VTi2Pt2S10 (P-3m1, #164) | rev-vdW-DF2 | ΔE_f -0.95 eV per atom
Y3Fe2Au (P4/mmm, #123) | DFT (LDA) (remark: doubtful: the cell's symmetry or starting geometry may have kept it from a lower structure) | density of electronic states g(E) within roughly 0.2 eV on either side of the Fermi level 1.119 states/eV per atom | spin polarization near the Fermi level -43.75 % | maximum spin magnetic moment on a single atom 1.911 μ_B